Simulation summary

Ti2MoNi (Fm-3m) | DFT-r2SCAN | enthalpy of formation -0.28 eV/atom
Cs3TiS3 (P2_1/c) | r²SCAN+rVV10 | enthalpy of formation -1.55 eV/atom
Sc6Cu2O (P2_1/c) | DFT-r2SCAN | enthalpy of formation -0.87 eV/atom
Au4Si (I-42m) | DFT-r2SCAN | enthalpy of formation -0.02 eV/atom
Rb6Mn3Cl14 (P3) | r²SCAN+U+rVV10 | enthalpy of formation -1.83 eV/atom
Na3LaY2Te6 (C2/m) | r²SCAN+rVV10 | enthalpy of formation -1.60 eV/atom
AgF (P63/mcm) | DFT-r2SCAN | enthalpy of formation -1.10 eV/atom; vs lab value: AgF (rock salt (B1), Fm-3m): formation enthalpy -204.6 kJ/mol (298.15 K)
Eu2YbTaO6 (C2/m) | DFT-r2SCAN | enthalpy of formation -3.39 eV/atom
LiHoPtSn (F-43m) | DFT-r2SCAN | enthalpy of formation -1.01 eV/atom
EuAgP4O12 (P2_1/c) | DFT-r2SCAN | enthalpy of formation -2.35 eV/atom
MnNi4Si (C2/m) | DFT-r2SCAN | enthalpy of formation -0.32 eV/atom
BaCo2AsP (I4mm) | DFT-r2SCAN | enthalpy of formation -0.74 eV/atom
Sr2IrSnN (P4/mmm) | DFT-r2SCAN | enthalpy of formation -0.62 eV/atom
GaSi23 (Pm-3n) | DFT-r2SCAN | enthalpy of formation 0.13 eV/atom
Zr2TeSe2 (C2/c) | DFT-r2SCAN | enthalpy of formation -1.34 eV/atom
TlSbCl6 (C2/c) | r²SCAN+rVV10 | enthalpy of formation -1.07 eV/atom
Hf2TiPd4Sb4 (I-42m) | DFT-r2SCAN | enthalpy of formation -0.72 eV/atom
SrMgAg2Zn2 (P-3m1) | DFT-r2SCAN | enthalpy of formation -0.23 eV/atom
C2H8N10O4 (P2_1/c) | r²SCAN+rVV10 | enthalpy of formation -0.09 eV/atom
PuWO6 (R-3) | DFT-r2SCAN | enthalpy of formation -2.33 eV/atom
Cs3Li2PuBr9 (P-3m1) | r²SCAN+rVV10 | enthalpy of formation -1.86 eV/atom
Sr3GeS4 (Pmn2_1) | r²SCAN+rVV10 | enthalpy of formation -1.91 eV/atom
K3La3USe8 (R-3m) | r²SCAN+rVV10 | enthalpy of formation -1.97 eV/atom
Ti2NbAl5 (I4/mmm) | DFT-r2SCAN | enthalpy of formation -0.43 eV/atom